DFT results

Calculations on KLaRu2O6 [P4/mmm, #123] with HSE06 (remark: doubtful) yield a magnetization M of 0.40 μ_B/atom.

Calculations on an isolated sheet of MoS2 (bilayer, 0° twist, S atop S) with PBE+D3(BJ) yield an ionization energy of 5.70 eV.

With SCAN, we obtain for Hf2CN [R-3m, #166] a computed E_gap of 0.00 eV.

With PET-OMat-S (machine-learned potential), we obtain for CeYCu2Zn2P4 [Pm, #6] (superlattice, 1/1 stacking) a bulk modulus of 84 GPa.

With LDA, we obtain for HfZrTi2Si2Ge2 [Pm, #6] (superlattice, 1/1 stacking) a formation enthalpy of -0.82 eV atom⁻¹.

Calculations on an isolated sheet of InGaS2 (bilayer, 180° twist, S on top of Ga) with PBE+D3 yield an adhesion energy between the two layers of 0.259 J/m^2.

With PBE, we obtain for GaSbAl2N2As2 [P3m1, #156] (superlattice, 2/2 stacking) a DOS within ~0.4 eV of E_F of 0.128 states/eV per atom.

Calculations on FeCoPt2B4 [Pm, #6] with r²SCAN yield a DOS within ~0.4 eV of E_F of 0.267 states/eV per atom.